* α-cristobalite SiO2(101) with 4.9 single silanols per nm², band of the Si-O stretch of OH bonded to Hf and Si (one mode per cell) at the reacting site after the step O-HfCl3* + HCOOH → O-HfCl2(O2CH)* + HCl (earlier: HfCl4 binds at O-H and loses Cl as HCl), 1.6 nm² cell: DFT-PBEsol (remark: not checked against measurements; another conformer than in r2SCAN+rVV10; the product may have lower forms; rough, from few k-points) I<sub>IR</sub> per cell (in-plane, x + y) 230 km/mol